DFT results

Within r2SCAN, Mg3CuAg2In3 [P-62m, hexagonal] is found to have a ħω_p (intraband, unscreened) of 6.11 eV, a smallest principal value of unscreened ħω_p of 5.78 eV, a lowest plasmon excitation energy of 10.70 eV, a −Re(ε)/Im(ε) at a wavelength of 633 nm of 0.45, a fraction of incident sunlight absorbed by an opaque specimen of 23 % and a visible light transmittance of a 10 nm film of 12 %. Within r2SCAN, V4Al5 [I4/mmm, tetragonal] is found to have a ħω_p (intraband, unscreened) of 2.78 eV, a smallest principal value of unscreened ħω_p of 2.38 eV, a lowest plasmon excitation energy of 17.50 eV, a fraction of incident sunlight absorbed by an opaque specimen of 46 %, a visible light transmittance of a 10 nm film of 15 % and an energy width ΔE of the hyperbolic window of 0.00 eV. Within r2SCAN, Ba2ZnGe3 [Fmmm, orthorhombic] is found to have a ħω_p (intraband, unscreened) of 2.97 eV, a smallest principal value of unscreened ħω_p of 1.33 eV, a lowest plasmon excitation energy of 11.12 eV, a fraction of incident sunlight absorbed by an opaque specimen of 57 %, a visible light transmittance of a 10 nm film of 30 % and an energy width ΔE of the hyperbolic window of 0.00 eV. HfZr4Rh [C2/m, monoclinic] was studied in r2SCAN, where its ħω_p (intraband, unscreened) equals 3.08 eV, its smallest principal value of unscreened ħω_p equals 2.46 eV, its lowest plasmon excitation energy equals 16.10 eV, its −Re(ε)/Im(ε) at a wavelength of 633 nm equals 0.18, its fraction of incident sunlight absorbed by an opaque specimen equals 38 % and its visible light transmittance of a 10 nm film equals 21 %. Within r2SCAN, PdPtSb [P4/nmm, tetragonal] is found to have a ħω_p (intraband, unscreened) of 4.94 eV, a smallest principal value of unscreened ħω_p of 4.89 eV, a lowest plasmon excitation energy of 14.27 eV, a −Re(ε)/Im(ε) at a wavelength of 633 nm of 0.23, a fraction of incident sunlight absorbed by an opaque specimen of 41 % and a visible light transmittance of a 10 nm film of 31 %. Within r2SCAN, UTcNi2 [P4/mmm, tetragonal] is found to have a ħω_p (intraband, unscreened) of 4.44 eV, a smallest principal value of unscreened ħω_p of 4.34 eV, a lowest plasmon excitation energy of 15.64 eV, a fraction of incident sunlight absorbed by an opaque specimen of 40 %, a visible light transmittance of a 10 nm film of 12 % and an energy width ΔE of the hyperbolic window of 0.00 eV. Within r2SCAN, Sc2MgRh [Fm-3m, cubic] is found to have a ħω_p (intraband, unscreened) of 4.05 eV, a lowest plasmon excitation energy of 6.78 eV, a fraction of incident sunlight absorbed by an opaque specimen of 50 %, a visible light transmittance of a 10 nm film of 38 % and a mean interband ε″ (800–2500 nm) of 24. Within r2SCAN, YCoC2 [Cmcm] is found to have a ħω_p (intraband, unscreened) of 1.93 eV, a smallest principal value of unscreened ħω_p of 1.36 eV, a lowest plasmon excitation energy of 14.87 eV, a fraction of incident sunlight absorbed by an opaque specimen of 52 %, a visible light transmittance of a 10 nm film of 28 % and an energy width ΔE of the hyperbolic window of 0.00 eV.